{"compound": "AlSc", "space_group": "Pm-3m", "system": "substitutional Co on the Sc site, rich limits set by the pure elements or spontaneous vacancies, ignoring other compounds", "method": "r²SCAN", "remark": "not checked against measurements; may not be converged with the cell's size", "solution energy (Sc-rich, Co from bulk Co) [eV]": 0.98, "solution energy (Al-rich, Co from bulk Co) [eV]": -0.01}
{"compound": "amorphous In-Ga oxide (In:Ga = 1:1)", "system": "In atom (bonded to 4 O; to 5 O without the defect; 2.68 Å from the defect) at an O vacancy (charge +2; the missing O was bonded to 2 In and 1 Ga; nearest metals In at 2.1 Å, In at 2.7 Å, Ga at 3.0 Å, Ga at 3.0 Å and Ga at 3.2 Å)", "method": "LAK on r2SCAN geometries", "remark": "such values missed their lab check, which had only other elements; a learned potential made the glass; includes a lasting rearrangement of the glass", "quadrupole coupling C_Q of ¹¹⁵In [MHz]": -244}
{"compound": "Ti-alloyed polar Pca2₁ HfO2 with Ti on 12.5% of cation sites", "system": "(001) film at -2% biaxial strain, one quasi-random Hf28Ti4O64 cell, uniform polarization reversal with the polar and spacer layers swapping roles", "method": "r²SCAN", "remark": "the same calculation in r2SCAN+rVV10 missed its lab check; real films switch at far lower fields", "intrinsic coercive field from the path's steepest slope (forward) [MV/cm]": 18.3, "intrinsic coercive field from the path's steepest slope (backward) [MV/cm]": 17.0}
{"compound": "amorphous mixed oxide of indium, gallium and zinc in the atomic proportions 1:3:6", "system": "O atom (bonded to 1 In and 2 Ga; 3.75 Å from the defect) at interstitial H (charge +1; as a hydroxyl; nearest metals Zn at 2.4 Å, Zn at 2.4 Å, Zn at 2.6 Å, Ga at 2.8 Å and Zn at 2.8 Å)", "method": "HSE06 on r2SCAN geometries", "remark": "such values missed their lab check; a learned potential made the glass; includes a lasting rearrangement of the glass", "quadrupole coupling C_Q of ¹⁷O [MHz]": 5.22}